Computed values

MS-PBEl run on Ti2TaSi2 (titanium tantalum silicide) (space group P4/mbm) finished: formation energy per atom = -0.71 eV/atom
PBEsol run on Ti2Rh2BiAs (titanium rhodium bismuth arsenide) (space group P-4m2) (remark: without LO-TO splitting) finished: highest phonon wavenumber at q = 0 (without LO–TO splitting) = 287 1/cm